First-principles data

Formula  Symmetry  Case  experiment  Method  Remark  Result
L12 MnNi$_{3}$  Pm$\bar{3}$m, No. 221  -1% uniaxial strain along [001]  unstrained MnNi3 (ordered fcc, Pm-3m): band gap = 0 eV (metallic, no gap)  HISS  -  computed bandgap energy 0.00 eV
tetragonal platinum indium germanide Pt$_{5}$InGe  P4/mmm, No. 123  -  -  PBEsol  -  electron-phonon resistivity at 300 K 17.7 micro-ohm cm
monoclinic beryllium mercury sulfide BeHgS$_{2}$  Cm, No. 8  +0.75% biaxial strain in the (001) plane  -  PBEsol  -  volume 19.0 Å^3/atom
tetragonal ZrPtPd$_{2}$ intermetallic  P4/mmm, No. 123  -  -  HSE06  doubtful: the average over energy may be far from the value at the Fermi level itself, and can even change the other way  D(E) averaged from about 0.2 eV below to about 0.2 eV above E$_{F}$ 0.176 states/eV per atom; average electron speed at the Fermi level 4.368 10⁵ m/s
A15 V$_{3}$Ir  -  +1.2% biaxial strain in the (111) plane  unstrained V3Ir (A15, Pm-3n): band gap = 0 eV (a metal, no gap)  HSE06  -  computed bandgap energy 0.00 eV
cubic ScAgZn$_{2}$ intermetallic  Fm$\bar{3}$m, No. 225  -  -  RPA@r2SCAN  -  E$_{f}$ -0.25 eV/atom
L12 TaCo$_{3}$  -  +1.5% biaxial strain in the (001) plane, other dimensions held  -  r²SCAN  -  D(E) averaged from about 0.2 eV below to about 0.2 eV above E$_{F}$ 0.721 states/eV per atom; average electron speed at the Fermi level 2.872 10⁵ m/s; E$_{strain}$ 9.797 meV atom⁻¹; average in-plane stress (σ$_{xx}$ + σ$_{yy}$)/2 (tensile > 0) 8.584 GPa
monoclinic Zr$_{2}$NiSn intermetallic  P2$_{1}$/m, No. 11  -  -  PBEsol  -  D(E) averaged from about 0.2 eV below to about 0.2 eV above E$_{F}$ 0.996 states/eV per atom; Voigt–Reuss–Hill shear modulus 43.87 GPa; VRH Young's modulus 117.8 GPa; VRH Poisson's ratio 0.342; longitudinal wave velocity of the polycrystalline aggregate 4.884 km/s; isotropic aggregate V$_{S}$ 2.392 km/s
chalcopyrite CuAlS$_{2}$  -  -  band gap = 3.49 eV (chalcopyrite, 300 K, direct, electroreflectance)  SCAN+rVV10  -  computed direct band gap 2.236 eV
tetragonal manganese iron zinc nitride MnFe$_{2}$ZnN  P4/mmm, No. 123  -  -  LDA  doubtful: it includes the strain energy of another functional's geometry  E$_{f}$ -0.22 eV/atom
triclinic Al$_{2}$TeSBr$_{2}$  P$\bar{1}$, No. 2  -  -  r2SCAN+D3(BJ)  -  E$_{f}$ -1.16 eV/atom
cubic barium calcium gold antimonide BaCaAuSb  F$\bar{4}$3m, No. 216  -  -  PET-OMAD-S (machine-learned potential)  -  K$_{0}$ 41 GPa